First-principles data

1. Al GB diffusion, Σ13 (510)[001] symmetric tilt boundary in bcc Mo: r²SCAN (remark: this method missed its lab check; may depend on the cell's width) migration barrier of the Al_Mo–V_Mo complex in the [001] direction 1.77 eV, activation energy for migration of the Al interstitial or interstitialcy along [1-50] 4.30 eV